DFT results

[Zn(CH<sub>2</sub>N<sub>5</sub>)<sub>2</sub>(H<sub>2</sub>O)<sub>4</sub>] dissolved in water, octahedral, singlet, ligand bound by 2 ring N; ligand, in any protonation state: 5-aminotetrazolate by B3LYP-D4/C-PCM with no outer waters -> O–H bond length of the H with the most positive partial charge 0.971 Å, vibrational ZPE 540.5 kJ mol⁻¹, coordination number of Zn 6
amorphous InGaZnO_x (In/Ga/Zn molar ratio 1/1/4), In atom (bonded to 6 O; 2.13 Å from the defect) at an O vacancy holding one H (charge -1; as H on metal; the missing O was bonded to 4 Zn; nearest metals Zn at 1.5 Å, Zn at 1.7 Å, In at 2.1 Å, Zn at 2.7 Å and Zn at 3.3 Å) by HSE06 on r2SCAN geometries (remark: such values missed their lab check, which had only other elements; a learned potential made the glass; it may ionize in a larger cell; metals trap two of the electrons, and in HSE06 such forms are almost never as stable as charge +1) -> ¹¹⁵In NQCC (C_Q) 300 MHz
gas-phase reaction AlH(CH<sub>3</sub>)<sub>2</sub> + HCl → Al(CH<sub>3</sub>)<sub>2</sub>Cl + H<sub>2</sub> by CCSD(T)//ωB97X-D3(BJ) -> ΔH<sub>rxn</sub> at 298 K -160.5 kJ mol⁻¹
an isolated pair of neutral Co and Sn atoms, lowest electronic state found, relative to the separate atoms by scalar-relativistic MP2 (remark: not checked against measurements; less sure, as one determinant describes the pair poorly; far from CCSD(T), as second order isn't enough) -> E<sub>int</sub> at R = 1.8 Å 1.163 eV
gas-phase dissociation ZnCl(hmds)⁻ → Zn(hmds) + Cl⁻, hmds: bis(trimethylsilyl)amido by ωB97M-V//ωB97X-D3(BJ) (remark: not checked against measurements) -> fragmentation energy at 0 K 1.79 eV
bare Si(100), with buckled dimers (p(2×2)), one impact of a neutral 5 eV Cl atom, incident along the normal, on a line that passes 1.79 Å from Si at the top and 0.84 Å from Si 1.4 Å below the top, slab at 0 K, at the moment of the greatest force on the projectile by r2SCAN molecular dynamics (remark: one trajectory, not a mean) -> F<sub>projectile</sub> 13.0 eV/Å, nearest-neighbour projectile–Si separation d<sub>NN</sub> 1.76 Å, projectile depth d below the host's uppermost atom (d < 0 above it) -0.73 Å, instantaneous projectile kinetic energy 4.02 eV
GaEt3 adsorbed on β-Si3N4(0001) with 6.0 OH and 6.0 NH per nm², not dissociated, surface concentration 0.67E14 cm-2 by r2SCAN+rVV10 (remark: the surface is metastable, as it has a lower form) -> net Bader charge of the adsorbate -0.01 e, ΔE<sub>vac</sub> on adsorption -0.01 eV
a free-standing (111) film of 5 cation layers cut from non-polar orthorhombic (Pbcn) ZrO2, indexed on a 5.0 × 5.6 × 5.2 Å cell, with 2 × (O replaced by NH) on each face per 48 Å² cell by r2SCAN+rVV10 (remark: not checked against measurements; the Pbcn crystal isn't quite a minimum; it may have no barrier to the lower form; only metastable) -> interlayer relaxation between cation layers 1 and 2 relative to the bulk (numbered from the surface, averaged over both faces) -3.9 %, interlayer relaxation between cation layers 2 and 3 relative to the bulk (numbered from the surface, averaged over both faces) 0.9 %
clean Mo(110), MoOCl4 adsorbed on a full inhibitor layer of acetic acid (bound by AcOH → C2H3O* + O* + ½ H2; 3.9 per nm²), 1.54 nm² supercell, gas pressure 10 Pa by transition-state theory on rev-vdW-DF2//r2SCAN+rVV10 (remark: not checked against measurements; with estimated vibrations) -> log10(equilibrium coverage) of the molecularly adsorbed species at 400 °C, as a fraction of sites and with reactions neglected -2.5
wurtzite AlN co-doped with Ca (25% of cation sites) and Zr (25% of cation sites), σ = 0, monodomain, single SQS configuration, Al<sub>24</sub>Ca<sub>12</sub>Zr<sub>12</sub>N<sub>48</sub> by HSE06 (remark: the same calculation in r2SCAN+rVV10 missed its lab check) -> piezoelectric charge constant d33 38.6 pm/V, piezoelectric charge constant d31 -12.9 pm/V, piezoelectric charge constant d15 -3.5 pm/V, film piezoelectric modulus d33,f under substrate clamping, along c 19.74 pm/V
V_O in a-In-Ga-Zn-O (In:Ga:Zn = 5:1:6), model 3 (162 atoms/cell) by DD-PBE0 + transition-state theory with r2SCAN prefactors (remark: a learned potential made the glass; not checked against measurements; the highest saddle's energy is only estimated; corrected for the glass's own relaxation) -> activation energy of diffusion for the defect in the +2 charge state, 100–400 °C 1.45 eV, log10 of the diffusion pre-exponential factor D<sub>0</sub> in cm²/s, charge state +2, 100 to 400 °C -2.8
gas-phase reaction Ga(NMe2)3 + NH3 → Ga(NH2)(NMe2)2 + HNMe2 by transition-state theory on ωB97M-V//PBE0-D3(BJ) (remark: not checked against measurements; the barrier from the reactants' complex may be much higher) -> log10 of the pseudo-first-order rate coefficient (s⁻¹) at 200 °C under 100 Pa of the co-reactant 2.0, log10 of the pseudo-first-order rate coefficient (s⁻¹) at 300 °C under 100 Pa of the co-reactant 2.1, log10 of the pseudo-first-order rate coefficient (s⁻¹) at 400 °C under 100 Pa of the co-reactant 2.2
the aqueous cleavage of the Si-C bond of Si(OH)3-CH2OH (a cluster model of a low-k film, as made or after a plasma) by acid hydrolysis with H3O⁺, 3 further explicit waters, etchant at 1 mol/L, an alternative to the lowest path found, associative path by PBE0-D3(BJ)/SMD//B3LYP-D4 (remark: this method missed its lab check; probably too high, as the hydronium must stay beside the bond) -> activation free energy at 25 °C (largest rise from the reactants or any earlier minimum) 196.1 kJ mol⁻¹
OH-covered Cu<sub>2</sub>O(100) (5.6 bridging OH per nm²), a model for native Cu oxide, reaction O-H* + HfCp2Cl2 → O-Hf(C5H5)Cl2* + CpH (HfCp2Cl2 = dichlorobis(cyclopentadienyl)hafnium), 1.43 nm² supercell, gas pressure 10 Pa by transition-state theory on rev-vdW-DF2//r2SCAN+rVV10 (remark: this method missed its lab check on sticking probabilities; with estimated vibrations) -> log10 of net reaction events per site per second at 150 °C, disregarding competing reactions -5.5, log10 of net reaction events per site per second at 250 °C, disregarding competing reactions -4.9, log10 of net reaction events per site per second at 350 °C, disregarding competing reactions -4.4, log10 of net reaction events per site per second at 450 °C, disregarding competing reactions -4.0
C2H4 adsorbed on α-quartz SiO2(0001) with 9.7 geminal silanols per nm², coverage 0.70 per nm², intact by r2SCAN+rVV10 -> d<sub>min</sub>(H_ads···O_surf), nonbonded 2.78 Å, largest change in C-C bond length on adsorption 0.001 Å, largest Δd(C-H) on adsorption -0.001 Å
Si–Si bond rupture in aqueous medium with HF as the etching species (silicon represented by the cluster Si(SiH<sub>3</sub>)<sub>2</sub>(OH)–SiH<sub>3</sub>), 1 further explicit water, etchant at 1 mol/L, associative path by ωB97M-V/SMD//B3LYP-D4 (remark: this method missed its lab check) -> reactant complex (RC) electronic energy relative to infinitely separated reactants -19.7 kJ mol⁻¹, electronic energy change from the isolated reactants to the first TS (silicon–fluorine bond formation and hydrogen transfer) 48.8 kJ mol⁻¹, ΔE<sub>el</sub> (separated reactants → INT1 adduct) 13.8 kJ mol⁻¹, ΔE<sub>el</sub>(separated reactants → IM2, bond broken and new group on the central atom) 74.0 kJ mol⁻¹, ΔE<sub>el</sub> of the H-transfer transition state TS3 vs. separated reactants 99.1 kJ mol⁻¹, ΔE<sub>elec</sub> of the product complex vs. separated reactants -127.7 kJ mol⁻¹
a parallel bilayer of H-MoTe2 midway between AbA BcB and AbA CaC stacking, at -2% biaxial strain, sites lettered from the bottom, anions in capitals by rev-vdW-DF2 (remark: not checked against measurements; sensitive to the choice of valence shells) -> stacking energy relative to AbA BcB 20.10 meV per unit cell, interlayer spacing d (between the facing atomic planes) 3.631 Å
gas-phase reaction ReO3Me + HF → ReO3F + CH4 by ωB97M-V//PBE0-D3(BJ) (remark: not checked against measurements) -> enthalpy of reaction at 298 K -56.3 kJ mol⁻¹, Gibbs free energy of reaction at 298 K and 1 bar -55 kJ mol⁻¹, Gibbs free energy of reaction at 500 K and 1 bar -53 kJ mol⁻¹, Gibbs free energy of reaction at 700 K and 1 bar -51 kJ mol⁻¹
[Zn(H<sub>2</sub>O)<sub>6</sub>]²⁺ + CO<sub>3</sub>²⁻ = [Zn(HCO<sub>3</sub>)(OH)(H<sub>2</sub>O)<sub>3</sub>] + 2 H<sub>2</sub>O (aqueous), ligand, in any protonation state: carbonate by r2SCAN-D4/SMD//B3LYP-D4 with no outer waters (remark: the same calculation in ωB97M-V/SMD missed its lab check; the method's mean absolute error on like measurements is 8.8 log units) -> log10 of the stability constant at 25 °C 16.1
clean copper (111) versus OH-terminated amorphous HfO<sub>2</sub> (6.7 OH/nm²), initial uptake of MoO2Cl2 after the inhibitor pyridine (100 Pa; a layer with a one-molecule gap in each cell wherever it stays), p<sub>precursor</sub> = 10 Pa by transition-state theory on optB88-vdW//r2SCAN+rVV10 (no better than guessing on published processes) (remark: r2SCAN+rVV10 missed its lab check on sticking probabilities; first steps on ideal surfaces, not a film's selectivity; one patch of a glass that a learned potential made; the limits are for a further step that takes 1 s or no time; this approach missed its lab check on selectivity) -> lower limit of the common logarithm of the Cu(111)-to-HfO<sub>2</sub> uptake-rate ratio at 250 °C -5.7, lower limit of the common logarithm of the Cu(111)-to-HfO<sub>2</sub> uptake-rate ratio at 400 °C -8.2, lower limit of the common logarithm of the Cu(111)-to-HfO<sub>2</sub> uptake-rate ratio at 550 °C -9.6, upper limit of log10 of the uptake rate on Cu(111) over that on HfO<sub>2</sub> at 250 °C 0.0, upper limit of log10 of the uptake rate on Cu(111) over that on HfO<sub>2</sub> at 400 °C -0.1, upper limit of log10 of the uptake rate on Cu(111) over that on HfO<sub>2</sub> at 550 °C -0.3
regular Al-Sn bond near the interface of amorphous Al2O3 on SnO(001), 0.7 Å into the SnO from interface 1, total charge 0, reaction: Al-Sn + H2 → Al-H + H-Sn by RPBE (remark: one path at one site in one model; the reactants have a lower arrangement; not checked against measurements) -> barrier for the forward reaction 2.80 eV, reaction energy 2.73 eV
LaPt5 (P6/mmm), r2SCAN structure by HSE06 + Boltzmann transport with a constant mean free path (remark: the same calculation in r2SCAN missed its lab check; so anisotropic that a polycrystal's value can lie far from the mean) -> effective carrier density derived from the magnitude of the averaged Hall coefficient at 295 K 10.6 ×10²² cm⁻³, Hall mobility μ<sub>H</sub> at 295 K per nanometer of mean free path 0.545 cm²/Vs
anatase TiO2 (I41/amd), vacancy of Ti, charge -1, spin 1/2, about Cs symmetry, nucleus: Ti with 6 O at 1.85 to 2.04 Å, 2.04 Å from the atom with the most spin by r2SCAN on HSE06 geometries (remark: this charge is never the stable one; the state is in doubt) -> ⁴⁷Ti quadrupolar coupling constant 47.7 MHz, spin-up minus spin-down electron count in the atom's Voronoi cell -0.019 electrons
hafnium monosilicide (Pnma, #62), 0.2 atomic percent excess silicon by r2SCAN + dilute-defect thermodynamics (remark: this method missed its lab check on diffusion in compounds; a lower path may exist) -> Q<sub>eff</sub> (E<sub>f</sub> + E<sub>m</sub>) for diffusion via Hf vacancies, ∥ a, 300 °C 4.62 eV, apparent a-axis diffusion activation energy at 300 °C, Si antisite–vacancy complex mechanism, formation plus migration 4.18 eV, effective activation energy for divacancy-mediated diffusion along the a axis at 300 °C (formation + migration) 6.08 eV, E<sub>a</sub>,eff(Hf_i, ∥a, 300 °C), formation plus migration 11.61 eV
single lithium atom on free-standing graphene with a divacancy whose 4 rim carbons each carry one H by RPBE on r2SCAN+rVV10 geometries (remark: not checked against measurements) -> trans-sheet penetration energy barrier measured from the as-landed position 0.48 eV
wurtzite GaN with Sr on 12.5% of the cation sites and Ti on 12.5% of the cation sites, stress-free, one quasi-random Ga36Sr6Ti6N48 cell, single domain by r²SCAN (remark: not checked against measurements) -> piezoelectric coefficient e<sub>33</sub> 0.81 C m⁻², piezoelectric coefficient e<sub>31</sub> -0.25 C m⁻², piezoelectric coefficient e<sub>15</sub> -0.26 C m⁻², e<sub>31</sub>,f -0.54 C m⁻²
isolated neutral Be–F atom pair, lowest electronic state found, classical scattering, repulsive part of the potential, F projectile on a stationary Be target, lab-frame energy by scalar-relativistic r2SCAN (remark: not checked against measurements) -> −(1/N)(dE/dx)_n at E = 311 eV 156 eV Å², −(1/N)(dE/dx)_n at E = 932 eV 214 eV Å², −(1/N)(dE/dx)_n at E = 3108 eV 240 eV Å², −(1/N)(dE/dx)_n at E = 9324 eV 227 eV Å²
the aqueous conversion of [Ce(NO3)(H2O)8]²⁺ (capped square antiprismatic, doublet, ligand bound by 1 O) to [Ce(NO3)(H2O)7]²⁺ (capped square antiprismatic, doublet, ligand bound by 2 O), balanced by liquid water; ligand, in any protonation state: nitrate by LC-ωPBE-D3(BJ)/SMD//B3LYP-D4 with no outer waters (remark: not checked against measurements) -> standard-state Gibbs free energy change (25 °C) -17.1 kJ mol⁻¹
Ru (P63/mmc), free-standing 0.99 nm diameter [0001] nanowire, 24 atoms per repeat, 300 K, current along the wire by r²SCAN (remark: not checked against measurements; magnetic here, unlike the bulk, perhaps spuriously; functionals differ widely on its moments) -> ballistic Landauer conductance 6.31 G₀, area-normalized ballistic conductance 0.641 ×10¹⁵ S/m², area-normalized ballistic conductance relative to bulk 0.382, bulk-normalized conductivity (CRTA, same τ as bulk) 0.100, ballistic conductance fraction max(G↑, G↓)/(G↑ + G↓) 50 %
antipolar orthorhombic Pbca HfO<sub>2</sub>, lattice-matched to the polar phase's (001) plane under 0% biaxial strain, in its own preferred orientation by energy by r²SCAN (remark: not checked against measurements) -> minimum pseudocubic lattice parameter 5.010 Å, intermediate-length cell edge in the pseudocubic setting 5.030 Å, longest pseudocubic axis 5.247 Å
amorphous In-Zn oxide (In:Zn = 1:2), O atom (bonded to 1 In and 3 Zn; to 1 In and 2 Zn without the defect; 3.51 Å from the defect) at interstitial H (charge -1; as a hydroxyl; nearest metals Zn at 2.5 Å, Zn at 2.5 Å, In at 2.5 Å, Zn at 2.6 Å and Zn at 2.8 Å) by LAK on r2SCAN geometries (remark: such values missed their lab check; a learned potential made the glass; metals trap two of the electrons, and in HSE06 such forms are almost never as stable as charge +1) -> electric quadrupole coupling constant C_Q of the O-17 nucleus 1.66 MHz
gas-phase dissociative electron attachment e⁻ + Fe(OH)(Me-amd) → Fe(OH) + Me-amd⁻, Me-amd: N,N'-dimethylacetamidinato by r2SCAN-D4//ωB97X-D3(BJ) (remark: not checked against measurements; a ground state's spin is unsure) -> 0 K thermochemical threshold energy 2.37 eV